Simulation summary

When an O atom (bonded to 1 Ga and 2 Zn; 3.83 Å from the defect) at an O vacancy holding one H (charge +1; as H on metal; the missing O was bonded to 4 Zn; nearest metals Zn at 2.0 Å, Zn at 2.0 Å, Zn at 2.0 Å, Zn at 3.0 Å and Zn at 3.4 Å) in amorphous phase of In-Ga-Zn-O with 1:1:4 cation stoichiometry is calculated with DFT-r2SCAN (remark: such values missed their lab check; a learned potential made the glass), the ¹⁷O C_Q is 5.08 MHz and the asymmetry parameter η of the electric field gradient tensor is 0.63.
When random substitution of ruthenium by copper in ruthenium aluminide (space group Pm3̄m) (11.8 per 100 lattice sites, or 24% of the Ru sites) is calculated with DFT-PBEsol, the mass per unit volume is 7.53 g/cm^3 and the relative volume difference from the pristine crystal with the same number of sites (uncertain by 0.5 percentage points or more) is -0.4 %.
We ran rev-vdW-DF2 with HSE06 band edges on nickel incorporated on the barium sublattice in tetragonal BTO (with the pure elements as reservoirs) (remark: the perfect host is probably unstable at 0 K; not checked against measurements) and found that its ΔHf (EF = E_VBM + Eg/2) is 6.34 eV and its q minimizing the formation energy E_f(q) at EF = Eg/2 above the VBM is 0.00 e.
We ran LAK on r2SCAN geometries on an O atom (bonded to 2 In, 1 Ga and 1 Zn; 2.78 Å from the defect) at interstitial H (charge -1; as H on metal; nearest metals In at 1.9 Å, In at 2.1 Å, Ga at 2.2 Å, Zn at 3.0 Å and Zn at 3.1 Å) in amorphous phase of In-Ga-Zn-O with 5:1:3 cation stoichiometry (remark: such values missed their lab check; a learned potential made the glass; usually not the lowest form at this charge) and found that its ¹⁷O C_Q is 2.12 MHz.
When wurtzite AlN co-doped with Ga (12.5% of cation sites) and La (12.5% of cation sites) (stress-free, one quasi-random Al36Ga6La6N48 cell) is calculated with DFT-PBEsol (remark: the same calculation in HSE06 missed its lab check), the theoretical E_gap (counting any defect levels) is 2.25 eV.
When an In atom (bonded to 6 O; 3.88 Å from the defect) at an O vacancy holding one H (charge +1; as H on metal; the missing O was bonded to 1 In, 1 Ga and 1 Zn; nearest metals Zn at 2.0 Å, Ga at 2.0 Å, In at 2.5 Å, Ga at 2.7 Å and Ga at 3.1 Å) in InGaZnO₄ (amorphous) is calculated with HSE06 on r2SCAN geometries (remark: such values missed their lab check, which had only other elements; a learned potential made the glass), the indium-115 quadrupolar coupling C_Q is -102 MHz.
When the reaction O-H* + HfCl4 → O-HfCl3* + HCl at a full inhibitor layer of (dimethylamino)trimethylsilane (bound by SiMe3(NMe2) + H* → SiC3H9* + C2H7N; 3.4 per nm²), less one molecule per cell, on amorphous TiO₂ surface bearing 4.1 OH groups per nm² (1.46 nm² cell, gas at 10 Pa) is calculated with transition-state theory on r2SCAN+rVV10 (remark: not checked against measurements; one patch of a glass that a learned potential made; with estimated vibrations), the common logarithm of the net per-site reaction rate in s⁻¹ at 150 °C, competition from other reactions ignored is 2.0, the common logarithm of the net per-site reaction rate in s⁻¹ at 250 °C, competition from other reactions ignored is 3.8 and the common logarithm of the net per-site reaction rate in s⁻¹ at 350 °C, competition from other reactions ignored is 4.0.
When wurtzite Al₀.₈₃Sc₀.₁₇N alloyed with In at 16.7% of the cation sites (stress-free, one quasi-random Al32Sc8In8N48 cell) is calculated with r2SCAN+rVV10, the unit-cell volume per cation site is 23.43 Å^3, the lattice parameter ratio c/a is 1.586 and the mean u parameter is 0.3846.
We ran r2SCAN+rVV10 on wurtzite AlN with Ca on 8.33% of the cation sites and O on 8.33% of the anion sites (stress-free, one quasi-random Al44Ca4N44O4 cell) and found that its unit-cell volume per cation site is 21.58 Å^3, its lattice parameter ratio c/a is 1.584 and its mean u parameter is 0.3853.
We ran r2SCAN+rVV10 on wurtzite-type ZnO containing Si at 4.17% of cation sites and charge-balancing cation vacancies at 4.17% of cation sites (stress-free, one quasi-random Zn44Si2O48 cell) (remark: not checked against measurements) and found that its ε⊥^S (static, E ⊥ c) is 8.79 and its static relative permittivity εr along c at constant strain is 9.86.
When tetragonal (P42/nmc) Hf0.5Zr0.5O2 with Si on 3.12% of the cation sites (stress-free, one quasi-random Zr16Hf15SiO64 cell) is calculated with DFT-PBEsol (remark: not checked against measurements), the minimum pseudocubic lattice parameter is 5.050 Å, the second-longest pseudocubic lattice parameter is 5.052 Å and the length of the longest pseudocubic cell edge is 5.165 Å.
When one H2O molecule in amorphous Si4O5N2 (at one cell's bottleneck, in a ring of 8 Si, 3 N and 5 O atoms, centred 2.07 Å from the nearest atom of the undisturbed glass, closest contact H to O 1.73 Å, at the transition state) is calculated with r2SCAN+rVV10 (remark: a learned potential made the glass; for the intact gas, which may also react with the glass; a lower path may be missing), the net Bader charge on the molecule is -0.04 e, the maximum intramolecular bond length d_max is 0.975 Å, the largest shift in position of a host atom is 0.27 Å and the deformation energy of the glass is 1.15 eV.